1. Ni2Sc3Mg (space group P4/mmm, tetragonal): SevenNet-l3i5 (machine-learned potential) energy of formation -0.37 eV/atom
2. Fe4NbB2 (100) surface (space group Cmmm, orthorhombic), slab thickness = 6.7 Å: HSE06 (remark: doubtful: it includes the strain energy of another functional's geometry) surface energy -1.02 J/m2
3. CuCrSc4C4 (space group Cm, monoclinic): r2SCAN density 4.172 g/cm³, mean distance to the nearest neighbour 2.021 Å, lattice constant a 10.39 Å, lattice constant b 4.663 Å, lattice constant c 6.461 Å, β of the conventional cell 119.2 °
4. K2NiCl4 (space group I4/mmm), (001) surface, 15.0 Å film: PBEsol+SOC (remark: doubtful: it includes the strain energy of another functional's geometry) surface energy 0.10 J/m2
5. Ga3In5Te4Se4 (space group Cm, monoclinic), two-dimensional crystal, 2-layer: PET-MAD-S 1.6+D3(BJ) (machine-learned potential) cleavage energy 0.34 J/m2
6. CoRu3La2 (space group R-3m, rhombohedral): HSE06 largest spin moment on one atom 1.897 μB
7. Ag2Te3 (010) surface (space group Immm, orthorhombic), slab thickness = 8.7 Å: HSE06 (remark: doubtful) work function 3.85 eV
8. PtSn4S9Se (space group Cm, monoclinic), two-dimensional crystal, 2-layer: TASK (remark: doubtful) electron affinity 4.85 eV
9. PuOBr (100) surface (space group P4/nmm, tetragonal), slab thickness = 8.1 Å: HSE06 (remark: doubtful) calculated band gap 2.72 eV
10. Na3LiB4C4 (space group P-6m2): HSEsol volume 9.0 Å³/atom
11. beta-Ga2Se3, Ti-for-Ga substitution (site 2 of 2), 1 out of 12: r2SCAN lattice constant a 6.732 Å, lattice constant b 11.86 Å, lattice constant c 6.698 Å, mean distance from the doped site to its 4 nearest neighbours 2.483 Å, change in volume per atom 1.039 %
12. AuBa2O2I (space group R-3m, rhombohedral): revTPSS (remark: doubtful) hole mass (harmonic mean over directions) 4.383 m_e
13. HfSn2Se6 (space group P-3m1), neutral Se vacancy (site 1 of 3), 36-atom cell: PBEsol net spin moment of the cell 0.000 μB, largest spin moment on one atom 0.000 μB
14. PtIr5 (110) surface (space group P4/mmm, tetragonal), slab thickness = 3.8 Å: r2SCAN surface energy 2.92 J/m2
15. Zn3Cu2AuHf3 (space group P31m, trigonal): r2SCAN-L density of states within about 0.4 eV of the Fermi level 0.576 states/eV per atom
16. NaN3 (space group R-3m, rhombohedral), neutral Na self-interstitial, supercell size: 32 atoms: HISS calculated widest gap near the Fermi level 3.712 eV, calculated gap between filled and empty levels 0.535 eV, net spin moment of the cell 1 μB, largest spin moment on one atom 0.078 μB